Calculated properties

(010) Mg$_3$NiC$_4$ surface (space group Immm), 8.6 Å thin film / DFT (PBEsol) / E$_{vac}$ − E$_{CBM}$ 3.66 eV
(100) ScTaO$_4$ surface (space group Cmmm), 10.0 Å thin film / DFT (PBEsol) / E$_{vac}$ − E$_{CBM}$ 6.07 eV
ordered Mo$_{0.5}$W$_{0.5}$Te$_2$ (space group C2/m), nanosheet, 1-layer / r2SCAN+rVV10 / E$_{vac}$ − E$_{CBM}$ 3.81 eV
HfSn2SSe5 (space group Cm), sheet, 1 layer / rev-vdW-DF2 / E$_{vac}$ − E$_{CBM}$ 5.77 eV
cubic KBH4 (space group F-43m), (001) surface, 10.0 Å film / DFT-LDA / E$_{vac}$ − E$_{CBM}$ 1.26 eV
(100) Hg$_3$S$_2$Se surface (space group I-4m2), 4.2 Å thin film / DFT (PBE) / E$_{vac}$ − E$_{CBM}$ 4.00 eV
Sn$_2$PtS$_3$Se$_3$ (space group Cm), nanosheet, 1-layer / r2SCAN meta-GGA (remark: doubtful) / E$_{vac}$ − E$_{CBM}$ 4.77 eV
Cs2BrCl (space group R-3m), (11-20) surface, 10.0 Å film / HSE06@PBE / E$_{vac}$ − E$_{CBM}$ 1.12 eV